Simulation summary

Formula, Space group, System, Theory, Remark, Result
gas-phase dissociative electron attachment e⁻ + ZrCl2(NEtMe) → ZrCl(NEtMe)⁻ + Cl, -, -, r2SCAN-D4//ωB97X-D3(BJ), not checked against measurements, 0 K thermochemical threshold energy 4.69 eV
"In-Ga-Zn oxide (amorphous, 1:1:2 metal atomic ratio)", -, "O atom (neighbours Ga at 1.87 Å (which has 4 O), Zn at 1.96 Å (4 O), Zn at 1.99 Å (4 O), Zn at 2.12 Å (4 O); 3.94 Å from the defect) at an O vacancy (charge +2; the missing O was bonded to 2 In and 2 Zn; nearest metals In at 2.0 Å, Zn at 2.4 Å, In at 2.5 Å, Zn at 3.2 Å and Zn at 3.3 Å), convolved with a 1 eV broadening function, energies calibrated on the observed peak of ZnO", LAK with a full core hole on r2SCAN geometries, such values missed their lab check; a learned potential made the glass; includes a lasting rearrangement of the glass, oxygen K-edge XAS onset (0.25 Mb cross-section threshold) 532.47 eV; center of gravity of the O K-edge absorption from 528 to 548 eV 538.31 eV; oxygen K-edge absorption peak energy (1st of 2 peaks) 535.3 eV; energy of the 2nd of 2 maxima in the oxygen K-edge X-ray absorption spectrum 544.0 eV
SiBr2(a) → SiBr(a) + Br(a) on Si-terminated C54-TiSi2(111) with 17.6 atoms/nm² of predeposited Si, -, slab cell with a surface area of 1.36 nm², RPBE//rev-vdW-DF2, "the surface itself rearranges; the layer rearranges into a lower form than its reference; the layer has a lower arrangement that the search missed; the barrier may be far too high, as the path may not begin at the reactant's lowest pose; the search may have missed a lower arrangement of the layer", "ETS − EIS, with the adsorbed reactant as initial state 0.50 eV; activation barrier for the back reaction starting from separately adsorbed products 0.66 eV"
5-layer stack of BN in Ab Bc Ab Ca Ac stacking, -, "stacking notation starts at the bottom, capitals mark anions", HSE06-D3(BJ) on r2SCAN+rVV10 geometries, not checked against measurements, electrostatic potential of the top vacuum region relative to the bottom one -122.8 mV; perpendicular 2D polarization P⊥ (positive from bottom to top) -1.087 pC/m
TaN, "P-6m2, #187", "randomly distributed Al_Ta substitutional defects, Ta-site fraction 6%, overall site fraction 2.9/100", DFT (PBEsol), -, typical nearest-neighbor distance d(Al–Al) 4.63 Å; typical distance d(Al–Ta) to the closest Ta atom 2.84 Å; typical distance d(Al–N) to the closest N atom 2.20 Å; typical nearest-neighbor distance d(Ta–Ta) 2.86 Å; typical distance d(Ta–N) to the closest N atom 2.20 Å; typical nearest-neighbor distance d(N–N) 2.85 Å
the gas-phase dissociation RuO2Br2⁻ → RuOBr2 + O⁻, -, -, ωB97M-V//ωB97X-D3(BJ), "not checked against measurements; unsure, as CCSD(T) disagrees; a ground state's spin is unsure", energy of dissociation at 0 K 5.65 eV
an O vacancy near the interface of amorphous SiO2 on amorphous InGaZnO4 (model 2), -, 0.5 Å into the amorphous SiO2 from interface 2, DFT (r2SCAN), one site in one model; a metastable level in HSE06; includes a wider rearrangement of the stack; the same calculation in HSE06 missed its lab check, +1/0 trap level above the valence band edge of amorphous InGaZnO4 1.29 eV
SiBr3CH3 adsorbed on W(110), -, -, detailed balance with unit sticking on rev-vdW-DF2, this method missed its lab check on binding energies, log10 of the rate constant for desorption in s⁻¹ at 200 °C 7.2; log10 of the rate constant for desorption in s⁻¹ at 300 °C 8.8; log10 of the rate constant for desorption in s⁻¹ at 400 °C 9.8
single gas-phase pair of neutral Ag and Pt atoms, -, "zero of energy at infinitely separated atoms, lowest electronic state obtained", scalar-relativistic Hartree-Fock, not checked against measurements, V(r = 0.4 Å) 8155.4 eV; V(r = 0.45 Å) 5657.8 eV; V(r = 0.5 Å) 4044.9 eV; V(r = 0.6 Å) 2220.6 eV; V(r = 0.7 Å) 1276.1 eV; V(r = 0.8 Å) 746.2 eV
α-cristobalite SiO2(101) with 4.9 single Si-OH groups per nm², -, "reaction O-TaCl4* + NH3 → O-TaCl3(NH2)* + HCl (co-reactant's ligand exchange; following O-H* + TaCl5 → O-TaCl4* + HCl; the grafted Ta is bonded to one O and one OH of the surface), in-plane supercell area 1.63 nm²", RPBE//r2SCAN+rVV10, r2SCAN+rVV10 missed its lab check on barriers, energy barrier measured from the adsorbed state 1.51 eV; transition state energy with respect to the isolated reactants 0.34 eV; barrier for the back reaction of the adsorbed products 0.06 eV; overall kinetic barrier for reaction and desorption (largest cumulative climb between any state and a later one) 1.51 eV
aqueous [In(C3H5NO2S)(H2O)4]⁺, -, "distorted octahedral, singlet, ligand bound by 1 amine N and 1 thiol S; ligand, in any protonation state: L-cysteinate", B3LYP-D4/C-PCM with no outer waters, -, In–N_amine bond distance 2.283 Å; bond length from In to the ligand's thiol S 2.453 Å; distance from In to the nearest coordinated water oxygen 2.264 Å; length of the longest indium–water bond 2.303 Å
"CsCl-type IrAl(110) with 15.8 O atoms per nm², deposited at random and annealed", -, "mean of 2 samples, 101 Å² surface cell", LAK + Boltzmann transport, the same calculation in r2SCAN missed its lab check on pure metals; a wider cell would probably scatter more, "non-specularity 1 − p of electron scattering (0 if specular) 0.477; excess resistivity × film thickness per surface, thick-film limit, mean over current directions 23.30 μΩ cm nm; excess resistivity × film thickness per surface, thick-film limit, for current flow along [001] 13.20 μΩ cm nm; excess resistivity × film thickness per surface, thick-film limit, for current flow along [1-10] 33.71 μΩ cm nm"